[r2SCAN+rVV10] Hg2Rb2STe2 (space group C2/m): occupation n_5p per Te atom = 5.0, normalized first moment of the occupied Te 5p projected density of states about the VBM = -1.71 eV, occupation n_3p per S atom = 5.3, normalized first moment of the occupied S 3p projected density of states about the VBM = -1.40 eV